Cl6 Ga1 Sc1 Tl2 (space group R3̄) / r2SCAN+rVV10 shifted to the HSE06 gap / refractive index at 589 nm (across c) 2.11 / refractive index at 589 nm (along c) 2.07
Cr1 Li1 Na3 O6 Sb1 (space group C2) / r2SCAN+U / nearest neighbours (Sb–O) 2.01 Å / nearest neighbours (Cr–O) 2.03 Å / nearest neighbours (Li–O) 2.16 Å / nearest neighbours (Na–O) 2.28 Å